First-principles data

α-cristobalite SiO2(101) with 4.9 single silanols per nm², C atom (in C4H10AlO; bonded to H, O and 2 C) of the adsorbed product of the step O-H* + AlMe2(OiPr) → O-AlMe(OiPr)* + CH4, coverage 0.61 per nm²; r2SCAN ΔSCF on r2SCAN+rVV10 geometries (remark: not checked against measurements; the product may have lower forms); E_B(C 1s) − E_B(C 1s of C bonded to H, O and 2 C in gaseous AlMe2(OiPr)): -0.18 eV; initial-state part of the C 1s shift (relative to C bonded to H, O and 2 C in gaseous AlMe2(OiPr)): 0.41 eV; final-state (screening) part of the C 1s shift (relative to C bonded to H, O and 2 C in gaseous AlMe2(OiPr)): -0.59 eV